Calculated properties

formula; symmetry; case; theory; remark; result
Mo4S5Se3; Pm; Pm order with 55% unlike pairs; GFN1-xTB (tight binding); doubtful: it relaxed to a cell whose proportions differ from the given one's by over 8%; volume per atom 18.7 Å3/atom
Tb6Mn23P; Fm-3m; -; DFT-PBE; -; unit-cell edge length a 12.33 angstrom